Computed values

Calculations on the Cl_Si defect in diamond cubic silicon (net charge: +2, unpaired electrons: 1) with r²SCAN (remark: rough, as an atom is too loosely held to be harmonic; its structure depends on the supercell's size) yield an on-site force constant of Cl (softest direction) of 0.9 eV/Å², an on-site force constant of Cl (intermediate direction) of 0.9 eV/Å² and an on-site force constant of Cl (stiffest direction) of 4.0 eV/Å².